Simulation summary

## orthorhombic FrCs₃CuBr₃ (Amm2, no. 38)
DFT (PBEsol) results
polycrystalline longitudinal elastic wave velocity vl: 2.074 km s⁻¹
vt (polycrystal): 1.115 km s⁻¹
Debye temperature from elastic constants: 102.5 K